Calculated properties

orthorhombic Ge1 Se2 in Ibam, no. 72 was studied in r2SCAN+D3(BJ), where its density equals 4.386 g/cm³, its mean distance to the nearest neighbour equals 2.370 Å, its lattice constant a equals 6.210 Å, its lattice constant b equals 9.172 Å, its lattice constant c equals 6.132 Å and its mean distance from the Ge site to its 4 nearest neighbours equals 2.370 Å. When Ge1 Se2 (amorphous) is measured, the density is 4.22 g/cm³.